Computed values

Crystal & Space group & System & Method & Remark & Result \\
\hline
elementary step CHNH2* + * → CNH2* + H* on RuAl(100) with Al termination & - & - & harmonic transition-state theory on RPBE//rev-vdW-DF2 & - & log₁₀ of the forward rate constant kf (s⁻¹) at 200 °C 2.7; log₁₀ of the forward rate constant kf (s⁻¹) at 300 °C 4.5; log₁₀ of the forward rate constant kf (s⁻¹) at 400 °C 5.8; lg(k_rev/s⁻¹) at 300 °C, site-normalised, unit coverages 7.6 \\
gaseous phosphorus trichloride (PCl3) & - & Cl atom (bonded to P; one of 3 alike), isolated gas-phase molecule & r2SCAN on r2SCAN+rVV10 geometries & - & Bader effective charge of chlorine in the ground state -0.53 e; Bader atomic charge q(Cl) in the core-hole final state, hole charge counted 0.12 e \\
In-Ga-Zn oxide (amorphous, 5:1:6 metal atomic ratio) & - & Ga atom (with a share of the trapped electrons; neighbours O at 1.96, 1.97 and 1.99 Å; nearest metal Zn at 2.54 Å; 1.52 Å from the defect) at an O vacancy (charge 0; the missing O was bonded to 1 In, 1 Ga and 1 Zn; nearest metals Ga at 1.5 Å, Zn at 1.7 Å, In at 2.4 Å, Zn at 3.2 Å and In at 3.7 Å) & HSE06 on r2SCAN geometries & such values missed their lab check; a learned potential made the glass & ⁷¹Ga QCC (C_Q) -22.9 MHz; asymmetry ηQ of the quadrupole coupling tensor 0.87 \\
hexagonal MgNi6Ge6 & P6/mmm, no. 191 & DFT-r2SCAN optimised crystal structure & LAK & - & ⟨vF⟩ 4.19 ×10⁵ m/s \\
amorphous ternary oxide containing gallium and zinc in a mole ratio of 2 to 1 & - & hydroxyl's O at interstitial H (charge +1) & LAK ΔSCF on r2SCAN geometries & a learned potential made the glass; some sites include a lasting rearrangement of the glass & 1σ width of the O 1s core-level shift (CLS) distribution for 6 sites 0.35 eV \\
reaction ScHCp2* + H* → ScCp2* + H2* on Al/Sc-terminated Al3Sc(111) & - & - & r2SCAN+rVV10//rev-vdW-DF2 & the same calculation in rev-vdW-DF2 missed its lab check; only an estimate, as no saddle converged & E_act vs. separately adsorbed reactants 1.30 eV \\
single Cu adatom on the Ni(111) surface & - & - & transition-state theory on r2SCAN+rVV10 with RPBE's prefactor & this method missed its lab check on barriers & adatom hop rate per path along the easy diffusion direction at 25 °C 6.4e+10 s⁻¹ \\
orthorhombic Sc2Pt & Pnma, no. 62 & DFT-r2SCAN optimised structure, b0 < a0 < c0 & PBEsol + Boltzmann transport with a constant mean free path & the same calculation in r2SCAN missed its lab check; so anisotropic that a polycrystal's value can lie far from the mean & 1/(e·abs(mean RH)) at 295 K 9.17 ×10²² cm⁻³; Hall mobility at 295 K normalized to a 1 nm mean free path 0.329 cm² V⁻¹ s⁻¹ \\
the gas-phase ligand exchange BBr3 + SiH3N(CH3)2 → BBr2N(CH3)2 + SiH3Br & - & - & CCSD(T)//ωB97X-D3(BJ) & not checked against measurements & enthalpy change from reactants to products at 298 K -119.2 kJ mol⁻¹ \\
an O dangling bond (backed by two Al) with added H near the interface of amorphous Al2O3 on monolayer MoS2 & - & 2.0 Å into the amorphous Al2O3 from interface 2 & HISS & one site in one model; a lower structure may be missing; a lower state of another sort isn't counted; not checked against measurements & binding energy Eb referenced to an isolated H atom, positive for a bound state, with the defect charge unchanged at 0 5.32 eV; binding energy (positive if bound) relative to a free H atom (Fermi level at mid-gap of monolayer MoS2) 4.80 eV; binding energy (positive if bound) relative to a free H atom (Fermi level at the CBM of monolayer MoS2) 3.73 eV \\
gaseous ZrH⁻ & - & triplet, anion of: zirconium monohydride & B2GP-PLYP-D3(BJ)//ωB97X-D3(BJ) & the singlet is spin-contaminated, so the true gap is probably about twice this; spin-contaminated & S–T gap E_singlet − E_triplet (without ZPVE) 0.34 eV \\
Al in place of Si at the (113) twin boundary in C54-phase TiSi2 & - & 1.4 solute atoms nm⁻², cell setting with a shortest and c longest & DFT-r2SCAN & - & minimum Al-Si distance 2.67 angstrom; minimum Al-Ti distance 2.80 angstrom; net atomic charge of the Al solute from Bader analysis 0.94 e; expansion normal to the boundary relative to the clean boundary 0.01 angstrom \\
the reaction hfac* + H2O* → Hhfac* + OH* on Rh(211) & - & Hhfac: hexafluoroacetylacetone (enol), hfac: hexafluoroacetylacetonate & harmonic transition-state theory on r2SCAN+rVV10//rev-vdW-DF2 & the same calculation in rev-vdW-DF2 missed its lab check on barriers; the slab's lower magnetic state isn't used & base-10 logarithm of the per-site forward rate constant in s⁻¹ at 200 °C and unit coverages 7.8; base-10 logarithm of the per-site forward rate constant in s⁻¹ at 300 °C and unit coverages 8.4; base-10 logarithm of the per-site forward rate constant in s⁻¹ at 400 °C and unit coverages 8.8; lg(k_rev/s⁻¹) at 300 °C, site-normalised, unit coverages 7.2 \\
the Σ51 (551)[1-10] symmetric tilt grain boundary in diamond-cubic Ge & - & - & DFT-r2SCAN & from thin grains and few k-points, so it can be tenths of an eV off & highest occupied state energy referenced to the bulk valence-band maximum -0.05 eV; E_LUL − E_CBM,bulk -0.30 eV \\
Mo(OH)Cl4 adsorbed on Si-terminated Mo5Si3(110) & - & - & RPBE//rev-vdW-DF2 & the same calculation in rev-vdW-DF2 missed its lab check & formation energy taking Mo(s), HCl(g), H2O(g) and H2(g) as the reference states -2.51 eV \\
bixbyite In2O3 & Ia-3 & vacancy of O, net spin 0 μB at charge +2 and 1 μB at charge +1 & DFT-r2SCAN & one charge would lose its carrier to a band; the host also self-traps holes; such energies were too low in their lab check & vertical PL energy, valence band hole captured by the defect at q = +1 1.27 eV \\
distorted cubic TaN(100) without adsorbates & - & C atom (in C5H7O; bonded to 2 C, and to Ta of the surface) of reacted acetylacetone (enol) (split into C5H7O (on Ta) and OH (on Ta)), surface coverage 0.65 nm⁻² & PBEsol ΔSCF on r2SCAN+rVV10 geometries & not checked against measurements; the thin slab distorts; the surface is metastable, as it has a lower form; the slab is probably too thin, so it may be 0.4 eV off; other products may be lower & core-level C 1s binding-energy shift (relative to C bonded to O and 2 C in gaseous Hacac, 1.31, 1.38 and 1.49 Å from its heavy neighbours, after adding the adsorbate-free surface's work function) -6.39 eV \\
am-InGaZnO4 & - & In atom (bonded to 5 O; 2.52 Å from the defect) at interstitial H (charge +1; as a hydroxyl; nearest metals In at 2.3 Å, Ga at 2.4 Å, In at 2.5 Å, Ga at 2.6 Å and Ga at 2.9 Å) & DFT-r2SCAN & such values missed their lab check, which had only other elements; a learned potential made the glass & ¹¹⁵In quadrupolar coupling constant C_Q 99 MHz; asymmetry ηQ of the quadrupole coupling tensor 0.70 \\
tetragonal dizinc stannate & P4_122, no. 91 & Al(i) defect & r2SCAN with HSE06 band edges & a lower state may be missing; the guest may have taken a host atom's site; a further charge may be stable & maximum stable charge state, q_max 3 e \\
second intermediate in the aqueous cleavage of the Si-O bond of Si(NH2)(OH)2-OSiH3 (a cluster model of silicon oxynitride) by HF & - & 3 further explicit waters, etchant at 1 mol/L, associative path; at this point: adduct & B3LYP-D4/C-PCM & - & Si(central)–O(leaving) bond length 1.716 angstrom; length of the new Si-F bond 1.716 angstrom; entering group–reaction centre–leaving group bond angle 165 deg \\
the asymmetric 40.5° grain boundary (5 -14 3)/(-5 -13 6) (Σ23) in fcc Al & - & - & DFT-r2SCAN & not checked against measurements; sensitive to the k-points & GBE 0.75 J m⁻² \\
wurtzite GaN & P63mc & B on Ga's site next to interstitial Ga, charge +1, atom: Ga with 1 B at 1.93 Å and 3 N at 1.93 Å, 1.9 Å from the defect & PBEsol ΔSCF on r2SCAN geometries & such values missed their lab check, which had only other elements & Ga 2p core-level shift (CLS) referenced to the ideal bulk crystal 0.36 eV \\
bare Co(0001) & - & Hf atom (bonded to 4 Cl, and to 3 Co of the surface) of intact adsorbed HfCl4, coverage 1.19 per nm² & r2SCAN+rVV10 & - & shortest Hf-Cl bond distance 2.44 angstrom; maximum Hf–Cl bond length 2.56 angstrom; length of the shortest bond from hafnium to surface cobalt 2.31 angstrom; maximum Hf–Co bond distance to the substrate 3.14 angstrom; vertical distance above the highest heavy atom of the adsorbate-free surface 2.1 angstrom \\
isolated slab with 8 metal-atom layers built from bulk P21/c ZrO2 in the (110) orientation & - & 1 O replaced by 2 Cl apiece on each surface per 39 Å² cell & one-shot HSE06 on r2SCAN+rVV10 orbitals and geometries & not checked against measurements & surface energy per unit area (mean of both faces, relative to the crystal and free HCl and H2O at 0 K) 0.51 J m⁻²; energy measured from bulk monoclinic (P21/c) and reservoirs of free HCl and H2O at 0 K 153.9 meV per cation; formation energy of the Cl-substituted slab from the clean slab and HCl with loss of H2O, per O replaced by 2 Cl (negative if favourable) -2.070 eV; ionization energy shift with respect to the bare film (referenced to the bulk band edge, average of both faces) 2.72 eV \\